Simulation summary

compound; space group; functional; remark; result
Ni2C; R-3m; r²SCAN; -; "highest magnetic moment on any atom 0.86 Bohr magnetons; magnetic polarization J 0.59 T; absolute spin polarisation at the Fermi level 71 %; energetic preference for ferromagnetism over the lowest-lying alternative ordering 8 meV per magnetic atom"
Rb2ZnCr2Se4; P42/nnm; r2SCAN+rVV10; -; "highest magnetic moment on any atom 3.50 Bohr magnetons; magnetic polarization J 0.39 T; energetic preference for ferromagnetism over the lowest-lying alternative ordering 26 meV per magnetic atom"
triclinic Mn2WO5; P-1; r2SCAN+U; -; "highest magnetic moment on any atom 4.13 Bohr magnetons; magnetic polarization J 0.00 T; energetic preference for ferromagnetism over the lowest-lying alternative ordering -13.5 meV per magnetic atom"
tetragonal Lu2RuO5; P42/m; r²SCAN; the magnetic order is undecided; "highest magnetic moment on any atom 0.56 Bohr magnetons; magnetic polarization J 0.12 T; energetic preference for ferromagnetism over the lowest-lying alternative ordering 0.0 meV per magnetic atom"